r2SCAN+rVV10 gives an isolated slab with 8 metal-atom layers built from bulk P42/nmc ZrO2 in the (112) orientation (planes indexed in a 3.6 Å × 3.6 Å × 5.2 Å cell, no surface passivation, after in-plane cell relaxation, using pre-relaxation areas) (remark: not checked against measurements; the film left that phase as it relaxed, and what it became depends on the search) a lower principal in-plane strain from the bulk's lattice (positive if tensile) of -9.26 %, a higher principal in-plane strain from the bulk's lattice (positive if tensile) of 4.41 % and an energy gained by relaxing the in-plane lattice of 170.7 meV per cation.